DFT results

W adatom on a free-standing graphene sheet with a C monovacancy edged by 3 N dopants, one on each rim site, where the adatom comes to rest; r²SCAN+rVV10; Bader charge of W: 1.43 e; Hirshfeld moment of W: 1.73 μB; net spin moment: 1 μB; shortest W-N distance: 1.90 Å